Simulation summary

Compound  Case  Method  Remark  Result
otherwise clean AlSb(110)  reaction H* + H* → H2(g) (recombinative desorption) at two bonded surface atoms (Al-H and Sb-H), 1.61 nm² cell  RPBE//r²SCAN+rVV10  r2SCAN+rVV10 missed its lab check on barriers  E_act 0.89 eV; E_a,rev (from adsorbed products) 1.00 eV
SiHCl3 adsorbed on Si-terminated tetragonal WSi2(112) precovered with 4.8 CH3 per nm²  1.24 nm² cell  rev-vdW-DF2  -  net charge of the adsorbed species by Bader analysis -0.01 e; work function shift upon adsorption 0.20 eV; highest harmonic vibrational frequency of the adsorbate 2219 1/cm
interstitial H in amorphous In-Hf oxide (In:Hf = 5:1)  155-atom sample no. 3  r2SCAN meta-GGA  a learned potential made the glass; not checked against measurements; the RPA puts such levels lower in energy  +1/-1 charge-state transition level measured downward from the CBM (each charge at its preferred site, non-hydride configurations excluded at -1) -1.00 eV; E_C − ε(+1/-1) with each charge state at its lowest-energy site -0.90 eV
amorphous indium gallium oxide with an atomic In:Ga ratio of 1:2  In atom (with a share of the trapped electrons; neighbours O at 2.06, 2.12, 2.36 and 2.36 Å; nearest metal Ga at 2.60 Å; 3.05 Å from the defect) at interstitial H (charge -1; as a hydroxyl; nearest metals Ga at 2.5 Å, Ga at 2.6 Å, In at 2.8 Å, In at 3.0 Å and In at 3.1 Å)  HSE06 on r²SCAN geometries  such values missed their lab check, which had only other elements; a learned potential made the glass; metals trap two of the electrons, and in HSE06 such forms are almost never as stable as charge +1; includes a lasting rearrangement of the glass  ¹¹⁵In quadrupolar coupling constant C_Q -443 MHz; quadrupole asymmetry parameter η 0.83